{"formula": "ordered Hf0.5Zr0.25Ti0.25S2", "case": "neutral S vacancy (VS) (next to 1 Hf and 2 Ti) in a sheet, 36-atom simulation cell, with respect to the elemental phases", "xc": "PBEsol", "formation energy [eV]": 1.95}
{"formula": "hcp copper", "sg": "P63/mmc", "case": "neutral H interstitial (H(i)), 36-atom simulation cell, with respect to the elemental phases", "xc": "PBEsol", "remark": "doubtful", "formation energy [eV]": 0.27}
{"formula": "N6Nb3Ta2Zr", "sg": "Cm", "case": "neutral N vacancy (VN) (next to 5 Nb and 1 Zr), 36-atom simulation cell, with respect to the elemental phases", "xc": "AM05", "remark": "doubtful: it includes the strain energy of another functional's geometry", "formation energy [eV]": 3.17}
{"formula": "ordered In0.5AlGa0.5O3", "sg": "R3", "case": "neutral Ga vacancy (VGa), 40-atom simulation cell, with respect to the elemental phases", "xc": "r2SCAN", "formation energy [eV]": 9.70}
{"formula": "C2NbV", "sg": "R-3m", "case": "neutral vanadium vacancy (Vac(V)), 28-atom simulation cell, with respect to the elemental phases", "xc": "PET-MAD-S 1.6 (machine-learned potential)", "formation energy [eV]": 4.52}
{"formula": "NbGe2 (niobium digermanide)", "sg": "P3212", "case": "neutral antisite Nb on the Ge sublattice (NbGe), 27-atom cell, Ge-rich growth conditions", "xc": "PBE", "formation energy [eV]": 2.42}
{"formula": "anti-rutile dititanium nitride", "case": "neutral Ti vacancy (VTi), 24-atom cell, N-rich growth conditions", "xc": "PET-MAD-S 1.6 (machine-learned potential)", "formation energy [eV]": 1.29}
{"formula": "OSeZr", "sg": "P4/nmm", "case": "neutral Zr vacancy (VZr), 24-atom simulation cell, with respect to the elemental phases", "xc": "PBE", "remark": "doubtful: it includes the strain energy of another functional's geometry", "formation energy [eV]": 7.97}
{"formula": "Ta3NbC4", "sg": "R-3m", "case": "neutral C vacancy (next to 3 Nb and 3 Ta), 32-atom cell, from the pure elements", "xc": "PBE", "formation energy [eV]": 0.43}
{"formula": "SnGe4Si", "sg": "P3m1", "case": "neutral Sn-on-Ge antisite (next to 3 Ge and 1 Sn), 24-atom cell, from the pure elements", "xc": "optB86b-vdW", "remark": "doubtful: it includes the strain energy of another functional's geometry", "formation energy [eV]": 0.19}
{"formula": "As2GaIn5P4", "sg": "P1", "case": "neutral P self-interstitial (P(i)), 24-atom simulation cell, with respect to the elemental phases", "xc": "PBE", "remark": "doubtful: it includes the strain energy of another functional's geometry", "formation energy [eV]": 2.96}
{"formula": "Y3Au3Sb4", "sg": "I-43d", "case": "neutral Sb vacancy, 40-atom cell, from the pure elements", "xc": "PET-OMat-S+D3(BJ) (machine-learned potential)", "formation energy [eV]": 2.51}
{"formula": "MoSSe3Ti", "sg": "P3m1", "case": "neutral Ti vacancy (VTi) (next to 6 Se), 36-atom simulation cell, with respect to the elemental phases", "xc": "PBE+D3(BJ)", "formation energy [eV]": 4.81}
{"formula": "ordered ZnS0.5Se0.5", "sg": "R3m", "case": "neutral antisite S on the Se sublattice (SSe), 28-atom simulation cell, with respect to the elemental phases", "xc": "PBE", "formation energy [eV]": -0.22}
{"formula": "AsCuSiZr", "sg": "P4/nmm", "case": "neutral antisite Cu on the Si sublattice (CuSi), 32-atom simulation cell, with respect to the elemental phases", "xc": "PBE", "remark": "doubtful: it includes the strain energy of another functional's geometry", "formation energy [eV]": 0.88}
{"formula": "AgInSTe", "sg": "R3m", "case": "neutral antisite Ag on the S sublattice (AgS), 28-atom simulation cell, with respect to the elemental phases", "xc": "PBE+D3", "remark": "doubtful: it includes the strain energy of another functional's geometry", "formation energy [eV]": 1.73}